Computed values

Q: What does CCSD(T)//ωB97X-D3(BJ) give for e + BH₃(AsH₃) → AsH₃ + BH₃+ + 2e (dissociative ionization, gas phase) (remark: not checked against measurements)?
A: The thermochemical threshold at 0 K is 12.59 eV.

Task: estimate the PBE0-D3(BJ)//ωB97X-D3(BJ) result for the gas-phase dissociative ionization e⁻ + Y(SMe)3 → Y(SMe)2⁺ + SMe + 2 e⁻ (remark: not checked against measurements).
Answer: thermochemical threshold at 0 K 9.53 eV

Task: estimate the r2SCAN-D4//ωB97X-D3(BJ) result for the gas-phase dissociative ionization e⁻ + AcOMe → CH3CO + OCH3⁺ (rearranged) + 2 e⁻ (parent molecule: methyl acetate).
Answer: thermochemical threshold at 0 K 11.46 eV

Task: estimate the CCSD(T)//ωB97X-D3(BJ) result for the gas-phase EI fragmentation pathway CBrI₂ + e⁻ → CI₂ + Br⁺ + 2e⁻ (remark: not checked against measurements).
Answer: thermochemical threshold at 0 K 14.03 eV

Task: estimate the ωB97M-V//ωB97X-D3(BJ) result for the gas-phase dissociative electron attachment e⁻ + Ir(MeCp)(chd) → Ir(MeCp)⁻ + chd (chd: 1,3-cyclohexadiene) (remark: not checked against measurements).
Answer: thermochemical threshold at 0 K 3.75 eV

Q: What does PBE0-D3(BJ)//ωB97X-D3(BJ) give for the gas-phase ion-pair formation e⁻ + GaMe(SH) → GaMe⁺ + SH⁻ + e⁻ (remark: not checked against measurements)?
A: The thermochemical threshold at 0 K is 7.67 eV.

Q: What does ωB97M-V//ωB97X-D3(BJ) give for the gas-phase dissociative ionization e⁻ + SeH(vinyl) → SeH⁺ + C2H3 + 2 e⁻ (remark: not checked against measurements)?
A: The thermochemical threshold at 0 K is 12.83 eV.

Task: estimate the CCSD(T)//ωB97X-D3(BJ) result for the gas-phase EI fragmentation pathway CF₄ + e⁻ → CF₃ + F⁺ + 2e⁻.
Answer: thermochemical threshold at 0 K 22.89 eV

Task: estimate the PBE0-D3(BJ)//ωB97X-D3(BJ) result for the gas-phase ion-pair formation e⁻ + TaCl4(dmae) → TaCl4⁻ + dmae⁺ (rearranged) + e⁻ (dmae: 2-dimethylaminoethoxo) (remark: not checked against measurements; a ground state's spin is unsure).
Answer: thermochemical threshold at 0 K 7.96 eV

Task: estimate the B2GP-PLYP-D3(BJ)//ωB97X-D3(BJ) result for the polar dissociation of an isolated InCl₃(AsH₃) molecule to InCl₂(AsH₃)⁺ and Cl⁻ by electron impact (remark: not checked against measurements).
Answer: thermochemical threshold at 0 K 7.36 eV

Task: estimate the CCSD(T)//ωB97X-D3(BJ) result for the reaction Rh(C₂H₄)(CO)(g) + e⁻ → Rh(C₂H₄)⁻(g) + CO(g) (remark: not checked against measurements).
Answer: thermochemical threshold at 0 K 1.15 eV

Q: What does CCSD(T)//ωB97X-D3(BJ) give for the gas-phase dissociative ionization e⁻ + PO(OH) → P(OH)⁺ + O + 2 e⁻ (remark: not checked against measurements)?
A: The thermochemical threshold at 0 K is 15.52 eV.